DFT results

| formula | system | theory | remark | formation energy E_f of the defect with charge +2 for a Fermi level at the top of the valence band [eV] | formation energy E_f of the defect with charge +1 for a Fermi level at the top of the valence band [eV] |
|---|---|---|---|---|---|
| ceria (CeO2) | zinc interstitial (Zn_i), at the allowed chemical potentials that minimize its formation energy | r²SCAN with HSE06 band edges | further charges may be stable | -2.92 | 0.16 |